First-principles data

| compound | space group | system | experiment | method | remark | result |
|---|---|---|---|---|---|---|
| CdBaAsF | P4/nmm | - | - | PBEsol+D3(BJ) | - | volume 21.6 Å³/atom |
| Mn3Si | Pm-3n | on the lattice of Mo3Si | unstrained Mn3Si (D0_3, Fm-3m): ordered moment = 1.72 μB (for Mn, 4.2 K, C site) | WC | - | density of states within about 0.2 eV of the Fermi level 1.881 states/eV per atom; spin polarisation near the Fermi level -6.60 %; largest spin moment on one atom 2.531 μB |
| Fe₂Mn intermetallic | C2/m | - | - | LDA | doubtful: it includes the strain energy of another functional's geometry | formation energy 0.00 eV/atom |
| BiTl2FeO6 | R3 | - | - | MACE-MPA-0 (machine-learned potential) | not the ground state | shear modulus (Hill average) 31.91 GPa; Young's modulus (Hill average) 87.46 GPa; elastic constant C11 186.9 GPa; elastic constant C12 114.3 GPa; elastic constant C13 85.13 GPa; elastic constant C33 117.8 GPa |
| lead vanadium oxide PbVO₃ | P4/mmm | - | - | PET-OMAD-S (machine-learned potential) | - | shear modulus (Hill average) 88.07 GPa; Young's modulus (Hill average) 229.6 GPa; Poisson's ratio (Hill average) 0.303; longitudinal speed of sound in a polycrystal 5.909 km/s; transverse speed of sound in a polycrystal 3.140 km/s; elastic Debye temperature 464.4 K |
| C₆H₁₀Cl₄N₄Sn | P1̄ | 1 GPa | - | DD-r2SCANH | - | calculated band gap 3.64 eV |
| platinum lead phosphide Pt₅PbP | P4/mmm | (110) in-plane biaxial strain of -2.4% | - | HSE06 | - | volume 15.8 Å³/atom |
| Cu₅Zn₄Tl intermetallic | P4/mmm | - | - | PET-OMAD-S (machine-learned potential) | - | lowest optical phonon at the zone centre (negative if imaginary) 38.82 cm⁻¹ |
| cadmium mercury telluride Cd₆HgTe₇ | R3m | - | - | MACE-MPA-0 (machine-learned potential) | - | shear modulus (Hill average) 12.15 GPa; Young's modulus (Hill average) 32.52 GPa; elastic constant C11 54.08 GPa; elastic constant C12 25.44 GPa; elastic constant C13 21.28 GPa; elastic constant C33 57.16 GPa |
| Ir₅Sn₂ intermetallic | P4/mmm | - | - | r2SCAN | - | volume 17.0 Å³/atom |
| chromium nickel phosphide CrNi₆P | P4/mmm | - | - | MACE-MPA-0 (machine-learned potential) | - | formation energy -0.12 eV/atom |
| Zr₂Pd₇ intermetallic | C2/m | - | - | MACE-MPA-0 (machine-learned potential) | - | lowest optical phonon at the zone centre (negative if imaginary) -88.82 cm⁻¹ |
| PtAu₂Ag₄ intermetallic | Cmmm | - | - | EAM (force field) | without LO-TO splitting | highest zone-center phonon frequency 178 cm-1 |
| palladium platinum boride PdPtB | P2/m | - | - | r2SCAN | - | density of states within about 0.4 eV of the Fermi level 0.249 states/eV per atom; energy relative to the Pmn21 order -10.50 meV/atom |
| AlMn₂B₂ MAB phase | - | (100) in-plane biaxial strain of +2.4% | - | optPBE-vdW | - | net magnetic moment 0.18 μB/atom |
| yttrium tin telluride Y₂SnTe₄ | Cm | - | - | PET-OMat-S (machine-learned potential) | - | lowest optical phonon at the zone centre (negative if imaginary) 43.58 cm⁻¹ |